Simulation summary

The (010) surface of Cd3Zn2SeTe4 in Imm2 (6.6 Å film) was studied in HISS, where its calculated minimum direct band gap equals 2.284 eV.

Within hybrid DFT (HSE06), a two-dimensional crystal of P₂WO₈ in P3̄m1, trigonal (2-layer-thick film) is found to have a calculated minimum direct band gap of 2.897 eV.

Pb₄SSe₂Te in C2/m, monoclinic was studied in PET-MAD-S 1.6 (machine-learned potential), where its softest optical mode frequency at q = 0 (negative if unstable) equals 23.55 1/cm.

Within r2SCAN+SOC, W substituting for Nb in Nb4O5 in P42/nmc (1 in 16) is found to have an electronic density of states near the Fermi level (within about 0.4 eV) of 0.261 states/eV per atom.

A neutral Ta-on-Hf antisite in HfTaSSe3 in P3m1 (24-atom cell, from the pure elements) was studied in PET-OMat-S (machine-learned potential) (remark: doubtful: it includes the strain energy of another functional's geometry), where its E_f equals 1.4 eV.

Within r2SCAN+rVV10, the (110) surface of FeNi5 in P4/mmm (6.9 Å film) is found to have an electronic density of states near the Fermi level (within about 0.2 eV) of 1.064 states/eV per atom, a spin polarization near the Fermi level of -69.39 % and a highest spin moment of any atom of 3.325 Bohr magnetons.

La₅Pd₅Zn₂ in C2/m, monoclinic was studied in DFT (r2SCAN), where its lattice parameter a equals 15.54 angstrom, its lattice parameter b equals 4.084 angstrom and its unit-cell edge length c equals 11.43 angstrom.

a (010)-oriented Co₆GaAl₅ surface in Cmmm, orthorhombic (6.0 Å slab) was studied in DFT (r2SCAN), where its mean nearest-neighbour (NN) spacing equals 2.415 angstrom, its slab thickness between the outermost nuclei equals 4.204 angstrom and its minimum nearest-neighbour distance equals 2.378 angstrom.

Fe₄Co₃NiPt₄ in Imm2, orthorhombic was studied in MACE-MPA-0 (machine-learned potential), where its G_VRH equals 97.49 GPa, its polycrystalline Young's modulus (Hill) equals 253.4 GPa, its maximum phonon frequency at Γ (simulation cell) equals 250.1 1/cm, its E_mix (ref. FeCoPt and FeNiPt, both P63/mmc) equals -0.909 meV/atom, its ν_VRH equals 0.300 and its speed of sound (longitudinal, polycrystalline) equals 5.099 km/s.

a (010)-oriented MgPdF₄ surface in Cmmm, orthorhombic (6.7 Å slab) was studied in HISS (remark: doubtful), where its calculated band gap equals 2.5 eV.

Within hybrid DFT (HSE06), a (100)-oriented Mg₂CdZn₂Se₅ surface in Imm2, orthorhombic (8.2 Å slab) is found to have a mean nearest-neighbour (NN) spacing of 2.467 angstrom, a slab thickness between the outermost nuclei of 6.668 angstrom and a minimum nearest-neighbour distance of 2.393 angstrom.

a (112̄0)-oriented Ta₃AsP₂ surface in P6̄m2, hexagonal (8.3 Å slab) was studied in HISS, where its electronic density of states near the Fermi level (within about 0.2 eV) equals 0.228 states/eV per atom.

MgCd₂STe₂ in Cm, monoclinic was studied in DFT (r2SCAN), where its electron band mass equals 0.16 mₑ.

a (101)-oriented Ba₅CaMg₄ surface in P4/mmm, tetragonal (8.4 Å slab) was studied in r2SCAN+SOC (remark: doubtful: it includes the strain energy of another functional's geometry), where its specific surface energy equals 0.5 J/m².

Within DFT-PBEsol, a (112̄0)-oriented PdTe surface in R3m, rhombohedral (5.5 Å slab) is found to have an electronic density of states near the Fermi level (within about 0.2 eV) of 0.521 states/eV per atom.

A neutral Si vacancy in Cs2ZnSi in Cmcm (32-atom cell, from the pure elements) was studied in DFT (r2SCAN), where its E_f equals 1.8 eV.

Within hybrid DFT (HSE06), MgCe2Ni2 in P4/mbm is found to have an electronic density of states near the Fermi level (within about 0.2 eV) of 0.825 states/eV per atom.

Sb at the Si position (Sb_Si) in BaAg₂SiSTe₃ in Cm, monoclinic (1 of 4 replaced) was studied in DFT-PBEsol, where its energy of substitution equals 1.2 eV.

Within hybrid DFT (HSE06), K2Cu4Nb2TeSe7 in P1 (close pair) is found to have a minimum Te–Te separation of 3.967 angstrom.

Within hybrid DFT (HSE06), MgPb3S3Se in Cm is found to have a calculated band gap of 1.3 eV.

When undoped MgTiO3 (R-3) is measured, the band gap is 3.7 eV (298 K). Within hybrid DFT (HSE06), Ag substituting for Mg in geikielite (MgTiO3) in R-3 (1 in 8) is found to have a calculated maximum gap around the Fermi energy of 2.600 eV, a calculated HOMO-LUMO gap of 1.265 eV, a total magnetization of the cell of 1 Bohr magnetons and a highest spin moment of any atom of 0.528 Bohr magnetons.

Within DFT-PBEsol, the (10-11) surface of Pd2Te3 in R-3c (5.8 Å film) is found to have a mean nearest-neighbour (NN) spacing of 2.612 angstrom, a slab thickness between the outermost nuclei of 4.034 angstrom and a minimum nearest-neighbour distance of 2.578 angstrom.

A neutral vacancy on the Pt sublattice (V_Pt) (site 3 of 3) in Pt₅Sn in C2/m, monoclinic (36-atom supercell) was studied in DFT (r2SCAN), where its electronic density of states near the Fermi level (within about 0.4 eV) equals 0.724 states/eV per atom.

A sheet of CrAlSe3 in P21/m (2 layers) was studied in r2SCAN+rVV10, where its IP equals 6.0 eV.

Within MACE-MPA-0 (machine-learned potential), WCo₄Al in P3̄m1, trigonal is found to have a G_VRH of 74.38 GPa, a polycrystalline Young's modulus (Hill) of 198.4 GPa, an elastic modulus C11 of 314.3 GPa, an elastic modulus C12 of 148.3 GPa, an elastic modulus C13 of 135.9 GPa and an elastic modulus C33 of 322.0 GPa.

A neutral Ag-on-Ni antisite (6-fold site) in AgNi5Se8 in I-4m2 (28-atom cell) was studied in SG4, where its electronic density of states near the Fermi level (within about 0.4 eV) equals 0.680 states/eV per atom.

Ag₄SnSiS₂Te₄ in Cm, monoclinic was studied in hybrid DFT (HSE06), where its volumetric mass density equals 5.557 g/cm3, its mean nearest-neighbour (NN) spacing equals 2.496 angstrom, its lattice parameter a equals 7.467 angstrom, its lattice parameter b equals 13.38 angstrom, its unit-cell edge length c equals 6.899 angstrom and its conventional-cell β equals 91.74 °.

A neutral vacancy on the In sublattice (V_In) (site 3 of 5) in In₅GaAl₂As₈ in Pm, monoclinic (32-atom supercell) was studied in HISS (remark: doubtful: the moment doesn't fit the electron count, so bands are partly filled on this k-mesh), where its calculated HOMO-LUMO gap equals 0.000 eV, its total magnetization of the cell equals 2.004 Bohr magnetons and its highest spin moment of any atom equals 0.436 Bohr magnetons.

Within PBEsol+DMFT, Cu2MoSe4 in I-42m is found to have a largest screened d-shell local moment in the paramagnetic phase of 0.002 Bohr magnetons and a max. instantaneous d moment of 1.754 Bohr magnetons.

Within DFT-PBEsol, a (010)-oriented La₃Ni₄Ga₂ surface in C2/m, monoclinic (6.3 Å slab) is found to have a specific surface energy of 1.3 J/m².

Within DFT-PBEsol, a neutral vacancy on the In sublattice (V_In) (site 6 of 6) in In₆N₃PAs₂ in Cm, monoclinic (supercell size: 36 atoms, reference: pure elements) is found to have an E_f of 2.3 eV.

Within DFT (r2SCAN), the (11-20) surface of SrTiSn3 in P63/mmc (13.8 Å film) is found to have a specific surface energy of 1.0 J/m².